DFT results

Within DFT-PBE, LiAg3Cl4 [C2/m, monoclinic] (biaxially strained by -1.5% in the (001) plane) is found to have a calculated Eg^dir of 1.530 eV.
Within DFT-PBEsol, a 2D sheet of GeSb2S4 (remark: doubtful: the gap is so narrow that the bands may be crossed or inverted) is found to have a calculated Eg^dir of 0.353 eV.
Within GW (G0W0 from LDA), tetragonal HfO2 (biaxially strained by -1.2% in the (001) plane) is found to have a calculated Eg^dir of 6.598 eV. Measurements on unstrained HfO2 (phase not stated) find a smallest direct gap of 5.9 eV.
Within GW (G0W0 from PBE), Li2RhAlO4 [P-3m1, trigonal] is found to have a calculated Eg^dir of 2.480 eV.
Within DFT-PBEsol, LaLi2InO4 [C2/m] (at 10 GPa) is found to have a calculated Eg^dir of 2.961 eV.
Within DFT-PBE, α-quartz GeO2 [P3121] is found to have a calculated Eg^dir of 3.681 eV. When it is measured, the band gap is 6.6 eV (hexagonal, quartz type).
Within hybrid DFT (HSE06), ZrO2 [P42/nmc] is found to have a calculated Eg^dir of 5.763 eV. In experiments on ZrO2 (tetragonal, P42/nmc), the smallest direct gap is 5.87 eV (film, nanostructure, 5 nm layers in Al2O3 nanolaminate, Al2O3 absorption subtracted, optical transmission and reflection).
Within HSE06@PBE, Zr3GeO8 [I-42m, tetragonal] is found to have a calculated Eg^dir of 6.251 eV.